Simulation summary

With RPBE ΔSCF on r²SCAN+rVV10 geometries, we obtain for a surface Ta atom (bonded to 2 H and 10 Ta, and to S of the adsorbate; 0.1 Å above the adsorbate-free surface's top heavy atom) beside reacted H2S (split into S (on Ta) and 2 × H (on Ta)) on bare Ta(110) (coverage 0.81 per nm²) (remark: other products may be lower) a core-level Ta 4f7/2 binding energy (from the Fermi level, calibrated to one measured line) of 22.29 eV and a core-level Ta 4f7/2 binding-energy shift (relative to the substrate's own line) of 0.73 eV.